Computed values

## defect complex of an indium vacancy and an added hydrogen atom near the a-HfO2/a-In2O3 heterointerface, d_int = 3.0 Å (in a-In2O3, from interface #1)
TASK results
remark: one site in one model; a metastable level in HSE06; the glass itself may hold the carrier; includes a wider rearrangement of the stack; a broken-symmetry spin state; its depth differs with its charge; the same calculation in HSE06 missed its lab check
ε(+4/+3) − E_VBM, a-In2O3: 0.07 eV
ε(+3/+2) − E_VBM, a-In2O3: 0.21 eV